{"formula": "gaseous MnCp2⁻", "case": "singlet, anion of: bis(cyclopentadienyl)manganese", "xc": "ωB97M-V//ωB97X-D3(BJ)", "electronic energy difference E(quintet) − E(singlet) [eV]": 0.48, "electronic energy of the septet relative to the singlet [eV]": 0.56}